First-principles data

Task: estimate the r2SCAN+rVV10 result for Cu3 Nb1 Se2 Te2 [Cmm2].
Answer: bulk modulus 40 GPa

Task: estimate the r2SCAN+U result for Ce3 Li1 Na4 O8 [R-3m].
Answer: spin polarization of the current 100 %